Calculated properties

With r²SCAN+D3(BJ), we obtain for tetragonal Cs4Li4Te3Se [I4mm] a mean high-frequency relative permittivity of 4.212, an orientationally averaged refractive index in the long-wavelength limit of 2.052 and a linear birefringence (e-ray index minus o-ray index) of -0.083.
With PET-OMAD-S (machine-learned potential), we obtain for orthorhombic CuSbTe [Pnma] an average volume per atom of 27.9 A^3/atom.
Calculations on tetragonal SrCoSi [P4/nmm] with DFT-LDA yield a DOS near E_F (about ±0.2 eV) of 0.571 states/eV per atom.
Calculations on trigonal SnGe5Se5Te [P3m1] (at 1.5 GPa) with DFT-LDA yield an average volume per atom of 22.3 A^3/atom.
Calculations on rhombohedral CsCuCl2 [R-3m] with SCAN0 yield a calculated band-gap energy of 5.64 eV.
With HSE06 hybrid DFT, we obtain for TaCoRh [C2/m] a calculated band-gap energy of 0.00 eV.
Calculations on orthorhombic Ba2SrO3 [Cmcm] (at 3 GPa) with HSE06 hybrid DFT yield an average volume per atom of 18.5 A^3/atom.
With HSE06 hybrid DFT, we obtain for SrAlF6 [Fm-3m] (+1.2% biaxial strain in the (001) plane) a calculated band-gap energy of 0.00 eV.